Computed values

Task: estimate the r2SCAN+rVV10//rev-vdW-DF2 result for CH₂CC at Al-terminated ZrAl₃(110) (D0₂₃ phase) (remark: the same calculation in rev-vdW-DF2 missed its lab check).
Answer: formation energy (reference species: CH₄(g), H₂(g)) 4.42 eV

Task: estimate the r²SCAN result for interstitial oxygen near the SiO₂/Si(110) heterointerface (3.2 Å into the amorphous SiO2 from interface 1, bonded to 2 Si at charge 0, bonded to 1 H + 1 Si at charge -2, Fermi level at the VBM of Si, against O2 molecules) (remark: one site in one model; its rebonding leaves an atom further out short of a bond; the defect moves or rebonds away from this site; not converged with the cell's size; not checked against measurements).
Answer: formation energy for a defect charge of -2 0.03 eV

Task: estimate the HSE result for interstitial H in amorphous In-Ga-Mg oxide (In:Ga:Mg = 1:1:1) (mean over sites, Fermi level at the conduction band minimum, against ½H2) (remark: a learned potential made the glass; not checked against measurements; some of its traps are shallow in r2SCAN, and may ionise in a larger cell).
Answer: energy of formation for charge state -1 0.32 eV

Q: What does RPBE//rev-vdW-DF2 give for IrO(EtCp) adsorbed on Ir(100) (remark: the same calculation in rev-vdW-DF2 missed its lab check; an adsorbate's ring lies on the surface, and has nearly left its metal)?
A: The formation energy relative to Ir(s), CH₄(g), H₂O(g) and H₂(g) is 8.20 eV.

Task: estimate the HISS result for an interstitial O defect in the near-interface region of an amorphous Al₂O₃/monolayer MoS₂ stack (2.1 Å into the amorphous Al2O3 from interface 1, bonded to 1 Al + 1 O at charge +2, bonded to 2 Al + 1 H at charge -2, Fermi level at the VBM of monolayer MoS2, against O2 molecules) (remark: one site in one model; its depth differs with its charge; not checked against measurements).
Answer: formation energy for a defect charge of +1 1.36 eV

Task: estimate the HSE result for N on O's site near the interface of SiO2 on the polar faces of 4H-SiC (0.9 Å into the amorphous SiO2 from interface 1, the Si face, (0001), of 4H-SiC against SiO2, at a site bonded to 2 Si, Fermi level at the VBM of 4H-SiC, against N2 molecules and O2 molecules) (remark: one site in one model; its rebonding leaves an atom further out short of a bond; not converged with the cell's size; not checked against measurements).
Answer: formation energy for a defect charge of +2 5.68 eV

Q: What does r2SCAN+rVV10//rev-vdW-DF2 give for SiH3SiH2SiH2 adsorbed on Si-terminated TaSi2(10-12) precovered with 11.8 Si per nm² (1.53 nm² cell) (remark: the same calculation in rev-vdW-DF2 missed its lab check on clean surfaces)?
A: The formation energy (reference species: SiH₄(g), H₂(g)) is -1.17 eV.

Task: estimate the HSE result for a germanium vacancy (V_Ge) in the vicinity of the Ge(001)-GeO₂ interface (0.9 Å into the Ge from interface 1, at a site bonded to 2 Ge + 2 O, Fermi level at the VBM of Ge, against Ge) (remark: one site in one model; the defect moves or rebonds away from this site; not converged with the cell's size; not checked against measurements).
Answer: formation energy for a defect charge of -4 4.48 eV

Task: estimate the HISS result for interstitial silicon near the interface of SiO₂ on Si₃N₄ (2.3 Å into the amorphous Si3N4 from interface 1, bonded to 2 N at charge +2, bonded to 1 N + 3 Si at charge -2, Fermi level at the VBM of amorphous Si3N4, against Si) (remark: one site in one model; not checked against measurements).
Answer: formation energy for a defect charge of 0 2.69 eV

Task: estimate the RPBE//rev-vdW-DF2 result for CH₃CHI on ethylbenzene-modified Mo(110) (1.7 ethylbenzene molecules nm⁻²) (1.75 nm² cell, PhEt: ethylbenzene) (remark: the same calculation in rev-vdW-DF2 missed its lab check on clean surfaces; an adsorbed state may be short-lived; the search may have missed a lower arrangement of the layer).
Answer: ΔEf (vs. CH₄(g), HI(g), H₂(g)) 3.89 eV

Task: estimate the r²SCAN result for an In vacancy near the interface of pseudomorphic In0.5Ga0.5As on InP(001) (5.1 Å into the In0.5Ga0.5As from interface 1, at a site bonded to 4 As, Fermi level at the VBM of In0.5Ga0.5As, against tetragonal In) (remark: one site in one model; the defect moves or rebonds away from this site; not converged with the cell's size; not checked against measurements).
Answer: formation energy for a defect charge of +1 3.07 eV

Q: What does optB88-vdW//rev-vdW-DF2 give for SiFN(CH₃)₂ on the Ni/Si-terminated NiSi(010) surface (b < a < c setting) (remark: the same calculation in rev-vdW-DF2 missed its lab check)?
A: The ΔEf (references: CH₄(g), NH₃(g), SiH₄(g), HF(g), H₂(g)) is -1.59 eV.

Q: What does HSE give for an O vacancy near the interface in ZrO₂/SiO₂/Si(001) (0.1 Å into the amorphous ZrO2 from interface 3, the second interface of SiO2 with ZrO2, at a site bonded to 1 Si + 2 Zr, Fermi level at the VBM of Si, against O2 molecules) (remark: one site in one model; a lower structure may be missing; not checked against measurements)?
A: The formation energy for a defect charge of +2 is 5.00 eV.

Q: What does r2SCAN+rVV10//rev-vdW-DF2 give for SiH adsorbed on Rh(100) (remark: the same calculation in rev-vdW-DF2 missed its lab check)?
A: The formation energy (reference species: SiH₄(g), H₂(g)) is -2.79 eV.

Q: What does optB88-vdW//rev-vdW-DF2 give for CH₃N(CH₃)CH₂CH₂ on Al-terminated Ni₂Al₃(10-11) (remark: the same calculation in rev-vdW-DF2 missed its lab check)?
A: The ΔEf (vs. CH₄(g), NH₃(g), H₂(g)) is 1.73 eV.

Task: estimate the HISS result for an interstitial H defect in the near-interface region of an amorphous Al₂O₃/bixbyite In₂O₃(001) stack (2.1 Å into the bixbyite In2O3 from interface 1, bonded to 1 O at charge +1, bonded to 1 In at charge -1, Fermi level at the VBM of bixbyite In2O3, against H2 molecules) (remark: one site in one model; its depth differs with its charge; not checked against measurements).
Answer: formation energy for a defect charge of +1 -3.48 eV

Task: estimate the HISS result for In substituting for Al near the a-Al₂O₃/a-InGa₃Zn₂O₈ interface (2.3 Å into the amorphous Al2O3 from interface 2, at a site bonded to 4 O, Fermi level at the VBM of amorphous InGa3Zn2O8, against tetragonal In and fcc Al) (remark: one site in one model; a hybrid's energy for a metal is a doubtful reference; not checked against measurements).
Answer: formation energy for a defect charge of +2 1.08 eV, formation energy for a defect charge of +1 2.95 eV and formation energy for a defect charge of 0 4.51 eV

Q: What does r²SCAN give for interstitial O near the interface of amorphous HfO2 on amorphous Al2O3 (3.1 Å into the amorphous HfO2 from interface 1, bonded to 2 Hf + 1 O at charge +2, bonded to 3 Hf at charge -2, Fermi level at the VBM of amorphous HfO2, against O2 molecules) (remark: one site in one model; includes a wider rearrangement of the stack; not checked against measurements)?
A: The formation energy for a defect charge of -2 is 1.78 eV.

Q: What does rev-vdW-DF2 give for Al(Me-amd)Cl adsorbed on Al-terminated NiAl(100) (Me-amd: N,N'-dimethylacetamidinate) (remark: this method missed its lab check)?
A: The formation energy relative to Al(s), CH₄(g), NH₃(g), HCl(g) and H₂(g) is -0.60 eV.

Task: estimate the RPBE//rev-vdW-DF2 result for adsorbed SiH₂ on Si-terminated Mo₃Si(110) carrying 5.9 pre-adsorbed O per nm² (1.35 nm² cell) (remark: the same calculation in rev-vdW-DF2 missed its lab check on clean surfaces; the layer rearranges into a higher form than its reference, and a lower one may exist).
Answer: formation energy (reference species: SiH₄(g), H₂(g)) -0.40 eV and shift in adsorption energy vs. the clean surface (positive if weaker) 0.20 eV

Task: estimate the r²SCAN result for a Si-site vacancy close to the interface of a HfO₂/SiO₂ bilayer on Si(110) (2.8 Å into the Si from interface 1, the upper (110) face of Si against SiO2, at a site bonded to 4 Si, Fermi level at the VBM of Si, against Si) (remark: one site in one model; includes a wider rearrangement of the stack; not converged with the cell's size; not checked against measurements).
Answer: formation energy for a defect charge of +2 2.93 eV

Q: What does r²SCAN give for interstitial F atom in the vicinity of the a-Al₂O₃/a-InGaZn₄O₇ interface (7.0 Å into the amorphous InGaZn4O7 from interface 1, bonded to 1 In + 1 Zn at charge +1, bonded to 1 In + 1 Zn at charge -1, Fermi level at the VBM of amorphous InGaZn4O7, against F2 molecules) (remark: one site in one model; not checked against measurements)?
A: The formation energy for a defect charge of -1 is -2.06 eV.

Task: estimate the r2SCAN+rVV10//rev-vdW-DF2 result for SiHCl₂/IrSi(011) (b < a < c setting, Si-terminated) with 8.9 Cl/nm² preadsorbed (1.57 nm² cell) (remark: the same calculation in rev-vdW-DF2 missed its lab check on clean surfaces; the layer rearranges into a higher form than its reference, and a lower one may exist; an adsorbed state may be short-lived).
Answer: ΔEf (vs. HCl(g), SiH₄(g), H₂(g)) -2.18 eV and shift in adsorption energy vs. the clean surface (positive if weaker) 1.45 eV

Q: What does HISS give for Cl_O in amorphous Ga-Zn oxide (Ga:Zn = 1:2) (mean over sites, Fermi level at the conduction band minimum, against ½Cl2 and ½O2) (remark: a learned potential made the glass; not checked against measurements; some of its traps are shallow in r2SCAN, and may ionise in a larger cell)?
A: The energy of formation for charge state -1 is 2.59 eV.

Task: estimate the HSE result for a near-interface hydrogen interstitial in HfO₂/SiO₂/strained Si₀.₅Ge₀.₅(001) (lattice-matched in plane to Si) (1.3 Å into the amorphous SiO2 from interface 1, the upper (001) face of Si0.5Ge0.5 against SiO2, bonded to 1 Si at charge +1, bonded to 1 Si at charge -1, Fermi level at the VBM of Si0.5Ge0.5, against H2 molecules) (remark: one site in one model; not checked against measurements).
Answer: formation energy for a defect charge of -1 0.76 eV

Q: What does RPBE//rev-vdW-DF2 give for CH3C(O)CHCHCHCH adsorbed on Pt(111) (remark: the same calculation in rev-vdW-DF2 missed its lab check)?
A: The ΔEf (vs. CH₄(g), H₂O(g), H₂(g)) is 7.77 eV.

Task: estimate the HSE result for Zn substituting for Al near the a-Al₂O₃/a-In₃GaZn₂O₈ interface (1.2 Å into the amorphous Al2O3 from interface 2, at a site bonded to 4 O, Fermi level at the VBM of amorphous In3GaZn2O8, against hcp Zn and fcc Al) (remark: one site in one model; a hybrid's energy for a metal is a doubtful reference; not checked against measurements).
Answer: formation energy for a defect charge of +1 4.98 eV, formation energy for a defect charge of 0 5.86 eV and formation energy for a defect charge of -1 6.53 eV

Q: What does r²SCAN give for Ga substituting for Hf near the a-HfO₂/a-InGaZn₄O₇ interface (1.0 Å into the amorphous HfO2 from interface 1, at a site bonded to 7 O, Fermi level at the VBM of amorphous InGaZn4O7, against α-Ga and hcp Hf) (remark: one site in one model; includes a wider rearrangement of the stack; not converged with the cell's size; not checked against measurements)?
A: The formation energy for a defect charge of +1 is 6.59 eV.

Q: What does r²SCAN give for V_Ga near the interface of SiO₂ on polar Al₀.₂₅Ga₀.₇₅N surfaces (3.2 Å into the Al0.25Ga0.75N from interface 1, the metal face, (0001), of Al0.25Ga0.75N against SiO2, at a site bonded to 4 N, Fermi level at the VBM of Al0.25Ga0.75N, against α-Ga) (remark: one site in one model; a broken-symmetry spin state; not checked against measurements)?
A: The formation energy for a defect charge of +1 is 7.03 eV.

Q: What does HISS give for interstitial hydrogen near the Si₃N₄/Si(111) heterointerface (0.6 Å into the amorphous Si3N4 from interface 1, bonded to 1 N at charge +1, bonded to 1 Si at charge -1, Fermi level at the VBM of Si, against H2 molecules) (remark: one site in one model; its rebonding leaves an atom further out short of a bond; not checked against measurements)?
A: The formation energy for a defect charge of 0 is 1.68 eV.

Q: What does HISS give for a vacancy on a W site near the interface of amorphous HfO₂ on monolayer WS₂ (3.1 Å into the monolayer WS2 from interface 2, at a site bonded to 6 S, Fermi level at the VBM of monolayer WS2, against bcc W) (remark: one site in one model; the carrier is trapped on other atoms nearby; a hybrid's energy for a metal is a doubtful reference; not checked against measurements)?
A: The formation energy for a defect charge of -1 is 8.43 eV, the formation energy for a defect charge of -2 is 9.71 eV and the formation energy for a defect charge of -3 is 11.63 eV.

Task: estimate the HSE result for F on O's site in amorphous In-Ga oxide (In:Ga = 1:1) (at an O site originally bonded to Ga at 1.83 Å, In at 2.09 Å, In at 2.10 Å, Fermi level at the conduction band minimum, against ½F2 and ½O2) (remark: a learned potential made the glass; not checked against measurements; one site in one model; includes a lasting rearrangement of the glass).
Answer: energy of formation for charge state +1 -0.96 eV